DFT results

orthorhombic Ag₂Eu in Imma / DFT-r2SCAN / 450 nm reflectance: 60 % / 550 nm reflectance: 63 % / 633 nm reflectance: 64 % / 650 nm reflectance: 63 %
CaNi2Al3 in P6/mmm / DFT-r2SCAN / 450 nm reflectance: 46 % / 550 nm reflectance: 48 % / 633 nm reflectance: 59 % / 650 nm reflectance: 62 %
hexagonal AgEuP in P6₃/mmc / DFT-r2SCAN / 450 nm reflectance: 48 % / 550 nm reflectance: 42 % / 633 nm reflectance: 36 % / 650 nm reflectance: 35 %
LaCoRhAs2 in P4/nmm / DFT-r2SCAN / 450 nm reflectance: 40 % / 550 nm reflectance: 40 % / 633 nm reflectance: 42 % / 650 nm reflectance: 43 %
trigonal Ta₆CN₂ in P3̄1m / DFT-r2SCAN / 450 nm reflectance: 50 % / 550 nm reflectance: 53 % / 633 nm reflectance: 52 % / 650 nm reflectance: 52 %
cubic IrTcHf₂ in Fm3̄m / DFT-r2SCAN / 450 nm reflectance: 48 % / 550 nm reflectance: 54 % / 633 nm reflectance: 54 % / 650 nm reflectance: 53 %
hexagonal In₃Ti₄ in P6/mmm / DFT-r2SCAN / 450 nm reflectance: 44 % / 550 nm reflectance: 52 % / 633 nm reflectance: 52 % / 650 nm reflectance: 52 %
tetragonal GaAu₄Cu₂ in I4/mmm / DFT-r2SCAN / 450 nm reflectance: 54 % / 550 nm reflectance: 65 % / 633 nm reflectance: 69 % / 650 nm reflectance: 71 %